Within r2SCAN with spin–orbit coupling, rhombohedral InCdSbTe (R3m) (remark: The undoped crystal's own electrons and holes change the coefficient by 10 μV/K or more up to 10¹⁸ per cm³ at 600 K and up to 10¹⁹ at 900 K, and the second set's often at heavier doping and lower temperature too. Those values, of which some even have their sign reversed, hang on the gap, and on giving electrons and holes the same relaxation time. r2SCAN usually makes a gap too narrow. HSE06 gives these bands a gap of 0.55 eV) is found to have an intrinsic carrier concentration at room temperature of 1.9e+15 cm^-3, an intrinsic carrier concentration at 600 K of 1.6e+17 cm^-3 and an intrinsic carrier concentration at 900 K of 9.9e+17 cm^-3.